PtSO4 (P42/m), T = 600 K by r2SCAN meta-GGA → heat-carrier mean free path (median) 37 nm, median group velocity vg of the heat carriers 2.3 km s⁻¹, median relaxation time τ of the heat carriers 14 ps
ZrHfS6 (Pm) by r²SCAN and r²SCAN+rVV10 → maximum polar-mode LO frequency ωLO 537 1/cm
ZnCO3 (Pnma), T = 300 K by r2SCAN meta-GGA → size of cubic forces relative to harmonic forces in per cent for classical thermal motion 13, percentage share of four-phonon interactions in the scattering of heat-conducting phonons 8, percentage of lattice thermal conductivity from wave-like tunnelling 14
NiLuGe2 (Cmcm) by r2SCAN meta-GGA → room-temperature resistivity 26.0 μΩ-cm